At the vdW-DF-C09 level, Al2GaIn3P6 [No. 8] (remark: doubtful: it includes the strain energy of another functional's geometry) shows an energy of mixing ΔE_mix (reference states: InGaP2 and InAlP2, both in space group Cm) of 0.717 meV per atom.